We ran HISS on the (010) surface of InGaS2 (P21/m) (5.5 Å film) and found that its calculated band gap is 2.49 eV.